First-principles data

Calculations on rhombohedral YRhF₆ in R3̄ (T/K = 600) with DFT-r2SCAN yield a lattice thermal conductivity κL of an individual 100 nm crystallite along the a axis of 1.2 W/mK, a b-axis lattice thermal conductivity of a single 100 nm grain of 1.2 W/mK and an intragrain lattice thermal conductivity along c for a grain size of 100 nm of 1.8 W/mK.